Computed values

| compound | space group | case | functional | remark | result |
|---|---|---|---|---|---|
| monoclinic HfO₂ | - | complex of carbon incorporated on the oxygen sublattice and yttrium incorporated on the hafnium sublattice, charge 0, spin 1/2, on the O site with 3 Hf at a mean 2.08 Å, about C1 symmetry, nucleus: O with 3 Hf at 2.06 to 2.09 Å, 2.76 Å from the atom with the most spin | PBEsol on HSE06 geometries | - | isotropic hyperfine parameter a for ¹⁷O -11.1 MHz; ¹⁷O dipolar hyperfine coupling T (A∥ = a_iso + 2T) -5.05 MHz; ¹⁷O NQCC -0.71 MHz; local spin population from Voronoi analysis 0.034 electrons |
| monoclinic ZrO₂ | - | complex of titanium incorporated on the zirconium sublattice and a missing oxygen atom, charge +1, spin 1/2, on the O site with 3 Zr at a mean 2.09 Å, about C1 symmetry, nucleus: O with 2 Zr at 2.00 to 2.12 Å and 1 Ti at 2.11 Å, 2.11 Å from the atom with the most spin | HSE06 | - | isotropic hyperfine parameter a for ¹⁷O 3.57 MHz; ¹⁷O dipolar hyperfine coupling T (A∥ = a_iso + 2T) -2.12 MHz; local spin population from Voronoi analysis 0.015 electrons; N_s↑ − N_s↓ in the atom's PAW sphere -0.001 electrons; N_p↑ − N_p↓ in the atom's PAW sphere -0.006 electrons |
| α-Al₂O₃ | - | complex of silicon incorporated on the aluminum sublattice and zinc incorporated on the aluminum sublattice, charge +1, spin 1/2, about C1 symmetry, nucleus: O with 3 Al at 1.84 to 1.95 Å and 1 Zn at 1.92 Å, 2.7 Å from the atom with the most spin | r2SCAN on HSE06 geometries | in a test radical the isotropic part was over 25% off the all-electron value | isotropic hyperfine parameter a for ¹⁷O -27.9 MHz; ¹⁷O dipolar hyperfine coupling T (A∥ = a_iso + 2T) -25.1 MHz |
| bixbyite Y₂O₃ | - | complex of germanium incorporated on the yttrium sublattice and a missing yttrium atom, charge -1, spin 1/2, on the Y site with 6 O at a mean 2.28 Å and the Y site with 6 O at a mean 2.28 Å, about C1 symmetry, nucleus: O with 1 Ge at 1.81 Å and 3 Y at 2.49 to 2.67 Å, 2.68 Å from the atom with the most spin | r2SCAN on HSE06 geometries | this charge is never the stable one; in a test radical the isotropic part was over 25% off the all-electron value | isotropic hyperfine parameter a for ¹⁷O -14.8 MHz; ¹⁷O dipolar hyperfine coupling T (A∥ = a_iso + 2T) -13.3 MHz |
| HfZrO4 | Pc | Ta on Hf's site next to Y on Zr's site, polar orthorhombic phase, Hf and Zr in alternate (001) planes, charge +1, spin 1/2, about C1 symmetry, nucleus: O with 2 Hf at 2.11 to 2.16 Å, 1 Y at 2.38 Å and 1 O at 2.39 Å, with the most spin | r2SCAN on HSE06 geometries | a lower, rearranged state exists; in a test radical the isotropic part was over 25% off the all-electron value | isotropic hyperfine parameter a for ¹⁷O -78.4 MHz; ¹⁷O dipolar hyperfine coupling T (A∥ = a_iso + 2T) -90.1 MHz |
| argutite (GeO₂) | - | ruthenium incorporated on the germanium sublattice, charge +1, spin 3/2, about D2h symmetry, nucleus: O with 2 Ge at 1.90 to 1.95 Å and 1 Ru at 1.91 Å, 1.91 Å from the atom with the most spin, mean of 4 alike | PBEsol on HSE06 geometries | not a gapped ground state in this method | isotropic hyperfine parameter a for ¹⁷O -2.11 MHz; ¹⁷O dipolar hyperfine coupling T (A∥ = a_iso + 2T) -6.39 MHz; ¹⁷O NQCC 5.96 MHz; local spin population from Voronoi analysis 0.165 electrons |
| rutile TiO2 | P42/mnm | Tc on Ti's site, charge -1, spin 1, about D2h symmetry, nucleus: O with 2 Ti at 1.87 to 1.94 Å and 1 Tc at 2.05 Å, 2.05 Å from the atom with the most spin, mean of 4 alike | PBEsol on HSE06 geometries | - | isotropic hyperfine parameter a for ¹⁷O 0.23 MHz; ¹⁷O dipolar hyperfine coupling T (A∥ = a_iso + 2T) -2.75 MHz; ¹⁷O NQCC -2.57 MHz; local spin population from Voronoi analysis 0.044 electrons |
| β-Ga2O3 | C2/m | As on Ga's site, charge +1, spin 1/2, on the Ga site with 4 O at a mean 1.84 Å, about Cs symmetry, nucleus: O with 1 As at 1.92 Å and 3 Ga at 2.04 to 2.08 Å, 1.92 Å from the atom with the most spin | HSE06 | this charge is never the stable one | isotropic hyperfine parameter a for ¹⁷O -174 MHz; ¹⁷O dipolar hyperfine coupling T (A∥ = a_iso + 2T) -40.4 MHz; ¹⁷O NQCC -4.42 MHz; nuclear quadrupole coupling asymmetry η 0.11; local spin population from Voronoi analysis 0.239 electrons; N_s↑ − N_s↓ in the atom's PAW sphere 0.020 electrons |
| InGaZnO₄ | P2/m | complex of tungsten incorporated on the indium sublattice and a missing indium atom, Ga and Zn ordered in rows, charge -1, spin 1/2, on the In site with 6 O at a mean 2.19 Å and the In site with 6 O at a mean 2.19 Å, about C1 symmetry, nucleus: O with 1 W at 2.03 Å, 1 Zn at 2.03 Å and 2 In at 2.21 to 2.22 Å, 2.03 Å from the atom with the most spin | HSE06 | sensitive to the k-mesh | isotropic hyperfine parameter a for ¹⁷O -5.09 MHz; ¹⁷O dipolar hyperfine coupling T (A∥ = a_iso + 2T) -4.24 MHz; ¹⁷O NQCC 1.00 MHz; nuclear quadrupole coupling asymmetry η 0.78; local spin population from Voronoi analysis 0.041 electrons; N_p↑ − N_p↓ in the atom's PAW sphere 0.007 electrons |
| tetragonal SrTiO3 | I4/mcm | Os on Ti's site, charge +3, spin 1/2, about C1 symmetry, nucleus: O with 1 Os at 1.87 Å, 1 Ti at 2.16 Å and 2 Sr at 2.81 to 2.82 Å, 1.87 Å from the atom with the most spin, mean of 2 alike | HSE06 | some of the distortion may be the host's own | isotropic hyperfine parameter a for ¹⁷O -6.95 MHz; ¹⁷O dipolar hyperfine coupling T (A∥ = a_iso + 2T) -17.4 MHz; local spin population from Voronoi analysis 0.108 electrons; N_s↑ − N_s↓ in the atom's PAW sphere 0.001 electrons; N_p↑ − N_p↓ in the atom's PAW sphere 0.080 electrons |
| rock-salt MgO | - | complex of gallium incorporated on the magnesium sublattice and a missing oxygen atom, charge 0, spin 1/2, about C4v symmetry, nucleus: O with 6 Mg at 2.10 to 2.11 Å, 4.51 Å from the atom with the most spin, mean of 4 alike | PBEsol on HSE06 geometries | - | isotropic hyperfine parameter a for ¹⁷O -26.8 MHz; ¹⁷O dipolar hyperfine coupling T (A∥ = a_iso + 2T) -2.80 MHz; local spin population from Voronoi analysis 0.023 electrons |
| wurtzite ZnO | - | complex of copper incorporated on the zinc sublattice and gallium incorporated on the zinc sublattice, charge +1, spin 1/2, about C1 symmetry, nucleus: O with 1 Cu at 1.92 Å and 3 Zn at 1.96 to 2.00 Å, 1.92 Å from the atom with the most spin | DD-PBE0 on HSE06 geometries | - | isotropic hyperfine parameter a for ¹⁷O -12.5 MHz; ¹⁷O dipolar hyperfine coupling T (A∥ = a_iso + 2T) -9.69 MHz; ¹⁷O NQCC -0.87 MHz; local spin population from Voronoi analysis 0.052 electrons |
| HfSiO₄ | I4₁/amd | complex of fluorine incorporated on the oxygen sublattice and silicon on the hafnium site, charge 0, spin 1/2, about C1 symmetry, nucleus: O with 2 Si at 1.67 to 1.75 Å and 1 Hf at 2.25 Å, 1.75 Å from the atom with the most spin | r2SCAN on HSE06 geometries | in a test radical the isotropic part was over 25% off the all-electron value | isotropic hyperfine parameter a for ¹⁷O -19.8 MHz; ¹⁷O dipolar hyperfine coupling T (A∥ = a_iso + 2T) -5.94 MHz |
| sinoite (Si₂N₂O) | - | complex of boron incorporated on the silicon sublattice and fluorine incorporated on the oxygen sublattice, charge -1, spin 1/2, about C1 symmetry, nucleus: O with 2 Si at 1.61 to 1.63 Å, 4.08 Å from the atom with the most spin | HSE06 | this charge is never the stable one | isotropic hyperfine parameter a for ¹⁷O -11.9 MHz; ¹⁷O dipolar hyperfine coupling T (A∥ = a_iso + 2T) -0.65 MHz; ¹⁷O NQCC -5.35 MHz; nuclear quadrupole coupling asymmetry η 0.10; local spin population from Voronoi analysis 0.006 electrons; N_s↑ − N_s↓ in the atom's PAW sphere 0.001 electrons |
| alpha-quartz SiO₂ | - | complex of carbon incorporated on the silicon sublattice and interstitial sodium, charge 0, spin 1/2, about C1 symmetry, nucleus: O with 1 C at 1.38 Å, 1 Si at 1.65 Å and 1 Na at 2.28 Å, 1.38 Å from the atom with the most spin | PBEsol on HSE06 geometries | - | isotropic hyperfine parameter a for ¹⁷O -10.5 MHz; ¹⁷O dipolar hyperfine coupling T (A∥ = a_iso + 2T) -14.7 MHz; ¹⁷O NQCC -8.59 MHz; local spin population from Voronoi analysis 0.083 electrons |